Computed values

## CH<sub>3</sub>CH<sub>2</sub>CHC* → CH<sub>2</sub>CH<sub>2</sub>CHC* + H* on Ru(0001)
harmonic transition-state theory on r2SCAN+rVV10//rev-vdW-DF2 results
remark: the same calculation in rev-vdW-DF2 missed its lab check on barriers
log10 of the forward rate constant in s⁻¹ at 200 °C: 6.8
log10 of the forward rate constant in s⁻¹ at 300 °C: 7.8
log10 of the forward rate constant in s⁻¹ at 400 °C: 8.5
log10 of the site-normalized backward rate constant in s⁻¹ at unit coverages, 300 °C: 5.7

## (CH<sub>3</sub>)<sub>3</sub>CNH<sub>2</sub>* → (CH<sub>3</sub>)<sub>3</sub>CNH* + H* on Mo(111)
harmonic transition-state theory on r2SCAN+rVV10//rev-vdW-DF2 results
remark: the same calculation in rev-vdW-DF2 missed its lab check on barriers
log10 of the forward rate constant in s⁻¹ at 200 °C: 7.0
log10 of the forward rate constant in s⁻¹ at 300 °C: 7.9
log10 of the forward rate constant in s⁻¹ at 400 °C: 8.6
log10 of the site-normalized backward rate constant in s⁻¹ at unit coverages, 300 °C: -1.4
log10 of the reaction probability per gas-surface collision at 300 °C: 0.0